First-principles data

* ScRu2Sb (Fm-3m), (110) surface: GGA-PBEsol work function φ 4.12 eV
* MnMgB4 (No. 55), (041) surface: r²SCAN work function φ 4.54 eV
* AgYCsTe3 (No. 63), (010) surface: r²SCAN+rVV10 work function φ 2.87 eV
* MnFeGe2 (P21), (102) surface: r²SCAN work function φ 4.35 eV